LaAu₃ (space group Fm3̄m) was studied in DFT-r2SCAN, where its nearest-neighbour spacing d(Au–Au) equals 3.08 angstrom and its distance between the nearest lanthanum and gold atoms equals 3.08 angstrom.
Sc₂HfZr₆ (space group C2/m) was studied in DFT-r2SCAN, where its modulus of elasticity in shear equals 42.3 GPa, its modulus of elasticity equals 109 GPa, its Poisson ratio (ν) equals 0.29, its calculated density equals 6.40 g/cm^3, its hydrostatic bulk modulus equals 84.7 GPa and its AU equals 0.17.